Simulation summary

Compound & Symmetry & Case & Theory & Lattice thermal conductivity (a) [W/(m K)] & Lattice thermal conductivity (b) [W/(m K)] & Lattice thermal conductivity (c) [W/(m K)] \\
\hline
monoclinic Se$_5$TeY$_4$ & C2/m & 600 K & r2SCAN+rVV10 & 1.3 & 2.4 & 1.0 \\